Computed values

formula & space group & functional & result \\
\hline
Al1 Au1 Ta1 & P4/nmm, tetragonal & r2SCAN & ħω_p 4.64 eV; rms band velocity at the Fermi level 5.70 ×10⁵ m/s; ρλ 13.8 ×10⁻¹⁶ Ω m²; ħω_p,min 2.90 eV; highest plasma frequency ω$_{p}$ in any direction 5.30 eV; ρλ product along the best axis 10.8 ×10⁻¹⁶ Ω m² \\
B2 Ni4 Ta1 & Cmmm, orthorhombic & r2SCAN & C$_{44}$ 155 GPa; C$_{55}$ 202 GPa; C$_{66}$ 154 GPa \\
Ba1 Rh2 Sn1 & Pmmn, orthorhombic & r2SCAN & small-sphere absorption in water over the 400–700 nm range 18 μm²/μm³; small-sphere absorption in water over the 700–1350 nm range 5.4 μm²/μm³ \\
Ag1 Ba2 Br1 O2 & R$\bar{3}$m, rhombohedral & r2SCAN+rVV10 & bromine 4p occupation number per atom 5.8; normalized first moment of the occupied Br 4p projected density of states about the VBM -2.54 eV \\